| formula | space group | functional | θ$_D$ from the mean sound velocity [K] |
|---|---|---|---|
| MgZnSiO$_4$ | Imma | SevenNet-0 (machine-learned potential) | 585.5 |
| Cu2Au6In | Immm | PET-MAD-S 1.6 (machine-learned potential) | 139.7 |
| IrRh$_2$Pt | R$\bar{3}$m | PBEsol | 419.8 |
| CaAlSiO4F | C2/c | PBEsol | 709.3 |
| InGa$_2$Sb$_3$ | Cmc2$_1$ | PBEsol | 228.5 |
| Ti$_3$NiAl$_6$ | Amm2 | MEAM (force field) | 490.1 |
| Cd$_2$Zn$_4$SSe$_5$ | Cm | Stillinger-Weber (force field) | 283.8 |
| Cs$_2$TlSb | P2$_1$/m | PBEsol | 91.00 |
| Zr$_2$SiGeO$_8$ | I$\bar{4}$m2 | HSE06 | 656.3 |
| RbY$_2$TlS$_4$ | P$\bar{6}$m2 | PBEsol | 268.7 |
| Ba2SiTe4 | Ama2 | PET-OMat-S (machine-learned potential) | 131.4 |
| Ni$_4$Au$_3$In$_2$ | C2/m | MACE-MPA-0 (machine-learned potential) | 182.2 |